First-principles data

1. AgScSe<sub>2</sub>(10-11) (P-3m1, no. 164), outermost layer a half-occupied layer of Ag, subsurface Se: r2SCAN surface energy 0.40 J/m²
2. itsiite (B<sub>2</sub>Ba<sub>2</sub>CaO<sub>14</sub>Si<sub>4</sub>), (101)-oriented surface, outermost layer SiO, subsurface O: r2SCAN surface energy 1.14 J/m²
3. GaNOZn(100) (Pca2<sub>1</sub>, no. 29), outermost layer GaNOZn, subsurface GaNOZn: r2SCAN surface energy 1.50 J/m²
4. ZnAlON (Pca21), (120) surface, ending in ZnAlON over ZnAlON: r2SCAN surface energy 1.80 J/m²
5. BeCN2 (I-42d), (110) surface, ending in N over BeC: r2SCAN surface energy 0.32 J/m²
6. C<sub>2</sub>H<sub>2</sub>F<sub>3</sub>KO<sub>4</sub>S(101) (P2<sub>1</sub>/c, no. 14), outermost layer F (out of KHSF), subsurface C (out of COF), a half-occupied layer of F, OF (out of COF), H, C, 2 O, O, KHSF, KHS (out of KHSF) and O: r2SCAN+rVV10 surface energy 0.16 J/m²
7. BiMg<sub>2</sub>O<sub>6</sub>P(110) (Cmcm, no. 63), outermost layer MgO, subsurface 2 O: r2SCAN surface energy 1.05 J/m²
8. C40 VSi2 (P6222), (10-11) surface, ending in half a plane of Si over Si: r2SCAN surface energy 2.14 J/m²
9. HgSe<sub>4</sub>SnTl<sub>2</sub>(110) (I-42m, no. 121), outermost layer a half-occupied layer of Tl, subsurface Se: r2SCAN+rVV10 surface energy 0.31 J/m²
10. InO<sub>9</sub>Ta<sub>3</sub>(102) (P2<sub>1</sub>/m, no. 11), outermost layer 2 O, subsurface O: r2SCAN surface energy 0.91 J/m²
11. O<sub>4</sub>SZn(110) (Cmcm, no. 63), outermost layer O, subsurface S and 2 O: r2SCAN surface energy 0.73 J/m²
12. As<sub>2</sub>BaSrZn(010) (Cmc2<sub>1</sub>, no. 36), outermost layer Ba, subsurface As: r2SCAN+rVV10 surface energy 0.82 J/m²
13. AsCuLi<sub>2</sub>(10-11) (P6<sub>3</sub>/mmc, no. 194), outermost layer Li, subsurface LiCu: r2SCAN surface energy 0.81 J/m²
14. AgLaSTe(10-14) (R-3m, no. 166), outermost layer AgS, subsurface LaTe: r2SCAN+rVV10 surface energy 0.46 J/m²
15. V2S3 (P21/m), (10-1) surface, ending in S over S and V: r2SCAN surface energy 0.28 J/m²
16. BaLa<sub>2</sub>N<sub>6</sub>Ta<sub>2</sub>(101) (I4/mmm, no. 139), outermost layer TaN, subsurface N: r2SCAN surface energy 1.05 J/m²
17. Mn<sub>2</sub>PtS<sub>6</sub>(20-1) (C2/m, no. 12), outermost layer 3 S, subsurface Mn<sub>2</sub>Pt: r2SCAN+rVV10 surface energy 0.17 J/m²
18. BeO(110) (P4<sub>2</sub>/mnm, no. 136), outermost layer a half-occupied layer of Be<sub>2</sub>O<sub>2</sub>, subsurface Be: r2SCAN surface energy 1.53 J/m²
19. Fe<sub>6</sub>Ge<sub>4</sub>Zr(0001) (R-3m, no. 166), outermost layer Ge, subsurface 3 Fe: r2SCAN surface energy 1.57 J/m²
20. B<sub>2</sub>La<sub>5</sub>N<sub>6</sub>(311) (C2/m, no. 12), outermost layer LaB, subsurface N: r2SCAN surface energy 0.98 J/m²
21. IrSnY(100) (Pnma, no. 62), outermost layer Y, subsurface Sn: r2SCAN surface energy 1.33 J/m²
22. IrSn<sub>2</sub>(110) (Fm-3m, no. 225), outermost layer IrSn<sub>2</sub>, subsurface IrSn<sub>2</sub>: r2SCAN surface energy 1.01 J/m²
23. CuO<sub>8</sub>RhS<sub>2</sub>(10-1) (C2/m, no. 12), outermost layer 3 O, subsurface O: r2SCAN surface energy 0.36 J/m²
24. B<sub>4</sub>BaO<sub>12</sub>Sb<sub>2</sub>(001) (C2/c, no. 15), outermost layer a half-occupied layer of Sb, subsurface O: r2SCAN surface energy 1.33 J/m²